First-principles data

Task: estimate the DFT (LDA) result for BiIn2Se2S2 in #74 (remark: doubtful: it includes the strain energy of another functional's geometry).
Answer: enthalpy of formation -0.48 eV per atom

Q: What does DFT-r2SCAN give for Zn replacing Ge in Fe2YbGe2 in #139 (1 in 10) (remark: doubtful)?
A: The density of electronic states g(E) within roughly 0.4 eV on either side of the Fermi level is 2.321 states/eV per atom, the spin polarization near the Fermi level is 3.12 % and the total spin moment per cell is 24.98 μ_B.

Q: What does DFT-PBEsol give for a thin (111)-oriented layer of MnCs2Br6 (about 12 Å thick (on the ordered crystal's own axes))?
A: The lattice parameter a is 7.450 angstrom, the average nearest-neighbor distance is 2.707 angstrom and the vertical distance between the top and bottom atoms is 8.901 angstrom.

Task: estimate the r²SCAN-L result for Sc replacing vanadium in B2 RuV in #221 (1 in 16) (remark: doubtful: it includes the strain energy of another functional's geometry).
Answer: substitution energy -0.88 eV